{"compound": "BiS2", "space_group": "C2/m, no. 12", "system": "Br on the S site, site multiplicity 4, Wyckoff letter i, coordinates 0.16, 0, 0.84", "method": "r²SCAN+rVV10 with HSE06 band edges", "(+/−) charge transition level above the VBM [eV]": 1.27, "(+/−) charge transition level below the CBM [eV]": 0.42}
{"compound": "TaVO5", "space_group": "P21/c", "system": "Ta vacancy, site 4e at 0.44 0.75 0.8, in the growth that favours it most", "method": "r²SCAN with HSE06 band edges", "remark": "further charges may be stable", "charge-state -4 formation energy (EF at the VB maximum) [eV]": 16.65, "charge-state -5 formation energy (EF at the VB maximum) [eV]": 18.59}
{"compound": "V4ZnGeC2 (10-11) surface", "space_group": "P-6m2, no. 187", "system": "Ge termination above V and C", "method": "DFT-r2SCAN", "workfunction [eV]": 4.08}
{"compound": "La3Si3Cl2", "space_group": "C2/m", "system": "(001) surface, ending in Si over Cl", "method": "r²SCAN+rVV10", "outward relaxation of surface Si atoms relative to the slab center [Å]": -0.10}
{"compound": "CuBeGaSe3", "space_group": "Cm, no. 8", "system": "Al on the Be site, in the growth limit that most favours this defect", "method": "r²SCAN with HSE06 band edges", "remark": "further charges may be stable", "midgap formation energy [eV]": 0.67}
{"compound": "rock-salt CaS", "system": "P on the S site", "method": "DD-RSH-CAM", "(3+/+) charge transition level above the VBM [eV]": 0.91, "(3+/+) charge transition level below the CBM [eV]": 3.32, "(+/0) charge transition level above the VBM [eV]": 1.00, "(+/0) charge transition level below the CBM [eV]": 3.23, "(0/−) charge transition level above the VBM [eV]": 1.93, "(0/−) charge transition level below the CBM [eV]": 2.30}
{"compound": "delafossite AgFeO2 (01-12) surface", "space_group": "R-3m, no. 166", "system": "O termination above AgFe, from the bulk band edges", "method": "DFT-HSE06", "conduction band minimum below the vacuum level [eV]": 3.74}
{"compound": "BiMg2O2(PO4)", "space_group": "Pnma", "system": "Sn on Bi's site", "method": "r²SCAN with HSE06 band edges", "ZPL energy for electron capture by the 0 charge state [eV]": 2.60, "reorganization energy for electron capture by the q = 0 defect [eV]": 1.16, "average phonon energy for electron capture in charge state 0 [meV]": 58, "Huang–Rhys factor S (lower bound, electron capture, q = 0)": 20.2, "classical barrier height Eb for radiationless electron capture at defect charge 0 [eV]": 0.44, "peak emission energy Eem for electron capture at charge 0 (if radiative) [eV]": 1.44}
{"compound": "Fe2Al3Si (110) surface", "space_group": "Fd-3m, no. 227", "system": "Fe termination above 2 Al", "method": "DFT-r2SCAN", "workfunction [eV]": 4.27}
{"compound": "CrNb4S8", "space_group": "P63/mmc, no. 194", "system": "Ca as a dilute alloying solute", "method": "DFT-r2SCAN", "remark": "it replaces Cr", "solution energy at the solubility limit [eV]": 1.35, "change in volume on solute incorporation [Å³ per solute atom]": 19.1}
{"compound": "Na3BS3", "space_group": "C2/c", "system": "(001) surface, ending in half a plane of Na over BS3, from the bulk band edges", "method": "DFT-r2SCAN", "valence band maximum below the vacuum level [eV]": 3.98}
{"compound": "NiCo5S8", "space_group": "F-43m", "system": "(110) surface, ending in half a plane of S over half a plane of Co, half a plane of S and NiCo3S4", "method": "DFT-r2SCAN", "surface energy γ [J/m^2]": 1.13}
{"compound": "Sr6CaHf(BO3)6", "space_group": "R-3", "system": "Ho on Ca's site", "method": "r²SCAN with HSE06 band edges", "emission FWHM at 300 K for hole capture in charge state 0 [eV]": 0.80}
{"compound": "CaCuBi (10-10) surface", "space_group": "P63/mmc, no. 194", "system": "half a layer of Ca termination above CuBi", "method": "r²SCAN+rVV10", "outward relaxation of surface Ca atoms relative to the slab center [Å]": -0.35}
{"compound": "double perovskite La2CoPtO6", "method": "r²SCAN+U", "distance to the convex hull [meV atom⁻¹]": 0.0, "mass density [g/cm³]": 8.25, "E_form (SOC) [eV atom⁻¹]": -2.484}
{"compound": "NdCu4Al8 (110) surface", "space_group": "I4/mmm, no. 139", "system": "NdCu2 termination above 2 Al", "method": "DFT-r2SCAN", "workfunction [eV]": 3.14}